Computed values

We ran HSE on N on O's site next to interstitial Li in monoclinic HfO2 in P21/c and found that its pair binding energy (> 0 is attractive) for (N_{O}–Li_{i})^{3+} formed from N_{O}^{2+} + Li_{i}^{+} is -0.48 eV, its pair binding energy (> 0 is attractive) for (N_{O}–Li_{i})^{2+} formed from N_{O}^{+} + Li_{i}^{+} is -0.08 eV and its pair binding energy (> 0 is attractive) for (N_{O}–Li_{i})^{0} formed from N_{O}^{-} + Li_{i}^{+} is 0.38 eV.